When LuHf2In5 in Cmmm is calculated with optB88-vdW (remark: doubtful: it includes the strain energy of another functional's geometry), the formation energy referenced to the Cmmm phases of Lu3In5 and Hf3In5 is 55.06 meV per atom.